Calculated properties

With DFT-PBE, we obtain for ordered Mg₀.₂₅Zn₀.₇₅O [Pmm2] (uniaxial [100] strain of -0.8%) a longest Zn bond length in the first coordination shell of 2.005 angstrom and a strain averaged over the two transverse directions of 0.277 %.

With DFT-PBE, we obtain for CdSeO₃ [Pnma] (under +2.25% shear between [010] and [100]) an energy relative to the unstrained structure of 0.383 meV atom⁻¹ and a shear stress of 0.380 GPa.

With DFT-PBE, we obtain for ordered CdS₀.₁₂₅Se₀.₁₂₅Te₀.₇₅ [Pmm2] (biaxial ε∥ = +0.5%, (100) plane) a volume per atom of 33.8 Å^3/atom.

With DFT-PBE, we obtain for ordered LiCd₀.₅Zn₀.₅P [R3m] (uniaxial [11̄00] strain of -3%) a strain averaged over the two transverse directions of 0.642 %.

With optB88-vdW, we obtain for Al₆P₅As [Cm] a volume per atom of 21.7 Å^3/atom.

Calculations on ordered Hf₀.₅Zr₀.₅Se₂ [P4̄m2] (at a pressure of 1 GPa) with PET-OMAD-S (machine-learned potential) yield a volume per atom of 22.9 Å^3/atom.

With WC, we obtain for Pt₂AgZn [Pmmm] (biaxial ε∥ = +2%, (100) plane) an electronic DOS in a window of about ±0.2 eV centered on the Fermi energy of 0.364 states/eV per atom and a mean carrier speed at the Fermi energy of 7.654 10⁵ m/s.

With RPBE, we obtain for LiPt7 [Fm-3m] an electronic DOS in a window of about ±0.2 eV centered on the Fermi energy of 1.212 states/eV per atom.

With MS2, we obtain for TiNiSi₄ [Amm2] (at a pressure of 4 GPa) an electronic DOS in a window of about ±0.2 eV centered on the Fermi energy of 0.524 states/eV per atom.

Calculations on Ru₅Ir [P6̄m2] with DFT (LDA) yield an electronic DOS in a window of about ±0.2 eV centered on the Fermi energy of 0.807 states/eV per atom.

With DFT (LDA), we obtain for a 2D sheet of NbMoS₄ an E_form of -1.19 eV per atom.

With DFT-r2SCAN, we obtain for ordered Sn₀.₅Si₀.₅O₂ [Fmmm] a volume per atom of 22.8 Å^3/atom.

Calculations on Pb₂LaNbO₆ [Fm3̄m] with SCAN yield a CBM effective mass of 0.30 m₀.

Calculations on ScGe₂SbS₅ [P3m1] with DFT (LDA) yield a CBM effective mass of 0.78 m₀.

With DFT-r2SCAN, we obtain for ordered PtIrSi₀.₅Ge₁.₅ [Pm] a volume per atom of 15.7 Å^3/atom.

With DFT-PBE, we obtain for Y₆PtNi₁₂Au₄ [Im3̄m] a volume per atom of 16.6 Å^3/atom.